Computed values

tetragonal Co4TaSc3 (P4/mmm, No. 123), ruthenium-on-cobalt substitution (8-fold site), 1 out of 16 by GGA-PBEsol (remark: doubtful) -> D(E) averaged from about 0.4 eV below to about 0.4 eV above E_F 0.723 states/eV per atom, net spin magnetic moment per cell 5.019 μB, largest local spin magnetic moment μ_spin 0.567 μB
hexagonal Mo3TiN4 (P63/mmc, No. 194), carbon-on-nitrogen substitution (next to 6 Mo), 12.5% C substitution by WC -> D(E) averaged from about 0.4 eV below to about 0.4 eV above E_F 0.418 states/eV per atom
tetragonal Al5Cu2NiRu6 (P4mm, No. 99), iron-on-ruthenium substitution (site 3 of 6), 16.7% Fe substitution by GGA-PBEsol -> D(E) averaged from about 0.4 eV below to about 0.4 eV above E_F 0.961 states/eV per atom, spin polarization near the Fermi level -6.34 %, net spin magnetic moment per cell 0.692 μB, largest local spin magnetic moment μ_spin 0.569 μB
ZrNbSe3Te (Pm) by rVV10 -> D(E) averaged from about 0.4 eV below to about 0.4 eV above E_F 0.547 states/eV per atom, Hill-averaged shear modulus G_H 23.83 GPa, Young's modulus (Voigt–Reuss–Hill average) 59.10 GPa, maximum phonon frequency at Γ (simulation cell) 261.8 cm-1, Poisson's ratio ν_H in the Hill approximation 0.240
rhombohedral Cu4Ca3 (R-3, No. 148), neutral nitrogen in an interstitial position, 28-site supercell by HSE -> D(E) averaged from about 0.4 eV below to about 0.4 eV above E_F 0.350 states/eV per atom
D022 VPt3 (I4/mmm), Zr substituting for Pt (site 2 of 2), 1 in 27 by HISS -> D(E) averaged from about 0.4 eV below to about 0.4 eV above E_F 0.437 states/eV per atom, spin polarization near the Fermi level 24.67 %, net spin magnetic moment per cell 14.65 μB, largest local spin magnetic moment μ_spin 2.060 μB
tetragonal Ni12PtSb3 (P4/mmm, No. 123), cobalt-on-nickel substitution (site 5 of 5), 8.33% Co substitution by GGA-PBEsol -> D(E) averaged from about 0.4 eV below to about 0.4 eV above E_F 1.219 states/eV per atom, spin polarization near the Fermi level -6.51 %, net spin magnetic moment per cell 0.829 μB, largest local spin magnetic moment μ_spin 0.137 μB
rhombohedral ZnIrSr2 (R3m, No. 160) by r2SCAN+SOC -> D(E) averaged from about 0.4 eV below to about 0.4 eV above E_F 0.577 states/eV per atom
YPd4Zn8 (C2/m), neutral Zn-on-Pd antisite, 26-atom cell by GGA-PBEsol -> D(E) averaged from about 0.4 eV below to about 0.4 eV above E_F 0.434 states/eV per atom
L12 Pd3Fe, silver-on-iron substitution, 1 out of 8 by HSE -> D(E) averaged from about 0.4 eV below to about 0.4 eV above E_F 0.401 states/eV per atom, spin polarization near the Fermi level -32.91 %, largest local spin magnetic moment μ_spin 3.842 μB
cubic Al3Ti by OFR2 -> D(E) averaged from about 0.4 eV below to about 0.4 eV above E_F 0.548 states/eV per atom
trigonal Mn8Nb3Si (P3m1, No. 156), neutral vacancy on the niobium sublattice (next to 12 Mn and 4 Nb), 36-site supercell by r2SCAN+rVV10 (remark: doubtful) -> D(E) averaged from about 0.4 eV below to about 0.4 eV above E_F 0.932 states/eV per atom, spin polarization near the Fermi level -10.34 %, net spin magnetic moment per cell 19.78 μB, largest local spin magnetic moment μ_spin 2.801 μB
trigonal Sn4AsTe7 (P-3m1, No. 164), sulfur-on-tellurium substitution (site 4 of 4), 1 out of 21 by r²SCAN -> D(E) averaged from about 0.4 eV below to about 0.4 eV above E_F 0.416 states/eV per atom
tetragonal Ga2Ba3 (P4/mbm, No. 127), neutral gallium self-interstitial, 30-site supercell by r²SCAN -> D(E) averaged from about 0.4 eV below to about 0.4 eV above E_F 1.031 states/eV per atom
trigonal PtSrBa (P3m1, No. 156), neutral vacancy on the barium sublattice, 27-site supercell by rMS-RPBEl -> D(E) averaged from about 0.4 eV below to about 0.4 eV above E_F 0.519 states/eV per atom
cubic GaCoRuSi (F-43m, No. 216) by r²SCAN -> D(E) averaged from about 0.4 eV below to about 0.4 eV above E_F 0.440 states/eV per atom
cubic AlY3N (Pm-3m, No. 221), germanium-on-aluminum substitution, 1 out of 7 by MS1 -> D(E) averaged from about 0.4 eV below to about 0.4 eV above E_F 0.402 states/eV per atom
tetragonal Bi2Sc2K2Se (I4/mmm, No. 139), chlorine-on-selenium substitution, 1 out of 5 by r2SCAN+D3(BJ) -> D(E) averaged from about 0.4 eV below to about 0.4 eV above E_F 0.238 states/eV per atom
orthorhombic PtRh2V (Ama2, No. 40) by r2SCAN+SOC -> D(E) averaged from about 0.4 eV below to about 0.4 eV above E_F 0.796 states/eV per atom
BiGaSnTe (R3m), neutral Bi vacancy, 28-atom cell by r2SCAN+D3(BJ) -> D(E) averaged from about 0.4 eV below to about 0.4 eV above E_F 0.172 states/eV per atom
rhombohedral CoRh3La8 (R-3m, No. 166), neutral cobalt-on-rhodium antisite defect, 24-site supercell by GGA-PBEsol -> D(E) averaged from about 0.4 eV below to about 0.4 eV above E_F 0.982 states/eV per atom
trigonal AuPd2Te6 (P-31m, No. 162), neutral hydrogen in an interstitial position, 27-site supercell by SOGGA11 (remark: doubtful: the cells may differ in a second way, such as a distortion that only some of them made, so their differences needn't come from the stated change) -> D(E) averaged from about 0.4 eV below to about 0.4 eV above E_F 0.501 states/eV per atom
tetragonal NiRh2Sc (P4/mmm, No. 123), iridium-on-rhodium substitution, 1 out of 16 by SCAN+rVV10 -> D(E) averaged from about 0.4 eV below to about 0.4 eV above E_F 0.967 states/eV per atom
rhombohedral Zr2Al4C5 (R-3m, No. 166) by GGA-PBEsol -> D(E) averaged from about 0.4 eV below to about 0.4 eV above E_F 0.173 states/eV per atom
trigonal V8Ta3Hf (P3m1, No. 156) by TM -> D(E) averaged from about 0.4 eV below to about 0.4 eV above E_F 1.264 states/eV per atom
rhombohedral GaB4P5 (R3m, No. 160), aluminum-on-gallium substitution, 1 out of 4 by HSE -> D(E) averaged from about 0.4 eV below to about 0.4 eV above E_F 0.036 states/eV per atom
Ca3Mg7Zn2 (R-3m), Ag substituting for Zn, 1 in 8 by LDA -> D(E) averaged from about 0.4 eV below to about 0.4 eV above E_F 0.604 states/eV per atom
Sn8Ge7Si (P1), As substituting for Sn (site 3 of 8), 1 in 16 by GGA-PBEsol -> D(E) averaged from about 0.4 eV below to about 0.4 eV above E_F 0.201 states/eV per atom
orthorhombic Ni2Co2TaZr (Imm2, No. 44) by BEEF-vdW (remark: doubtful: the average over energy may be far from the value at the Fermi level itself, and can even change the other way) -> D(E) averaged from about 0.4 eV below to about 0.4 eV above E_F 1.286 states/eV per atom
Mo2Si3C5 (Cm) by optB88-vdW -> D(E) averaged from about 0.4 eV below to about 0.4 eV above E_F 0.340 states/eV per atom
cubic AlCoRuTa (F-43m, No. 216), iridium-on-cobalt substitution, 1 out of 8 by GGA-PBEsol -> D(E) averaged from about 0.4 eV below to about 0.4 eV above E_F 0.532 states/eV per atom, spin polarization near the Fermi level 41.20 %, net spin magnetic moment per cell 7.625 μB, largest local spin magnetic moment μ_spin 1.221 μB
monoclinic CrZr2LaN4 (P21/m, No. 11), neutral vacancy on the chromium sublattice, 32-site supercell by HSE -> D(E) averaged from about 0.4 eV below to about 0.4 eV above E_F 0.278 states/eV per atom